Q: What does scalar-relativistic MP2 give for an isolated system of one neutral potassium atom and one neutral ruthenium atom (lowest state found, referenced to the free atoms) (remark: not checked against measurements)?
A: The interaction energy at a separation of 0.7 Å is 515.9 eV, the interaction energy at a separation of 0.8 Å is 305.1 eV, the interaction energy at a separation of 0.9 Å is 182.8 eV, the interaction energy at a separation of 1 Å is 112.8 eV, the interaction energy at a separation of 1.1 Å is 71.40 eV and the interaction energy at a separation of 1.2 Å is 45.75 eV.

Task: estimate the scalar-relativistic MP2 result for an isolated system of one neutral chromium atom and one neutral indium atom (lowest state found, referenced to the free atoms) (remark: not checked against measurements).
Answer: interaction energy at a separation of 0.7 Å 592.0 eV, interaction energy at a separation of 0.8 Å 356.7 eV, interaction energy at a separation of 0.9 Å 226.8 eV, interaction energy at a separation of 1 Å 149.5 eV, interaction energy at a separation of 1.1 Å 100.5 eV and interaction energy at a separation of 1.4 Å 30.84 eV